Ti2NiPtSi2 (P-4m2) by PET-OMat-S (machine-learned potential) -> TiNiSi–TiPtSi mixing energy (F-43m endmembers as reference) 10.58 meV/atom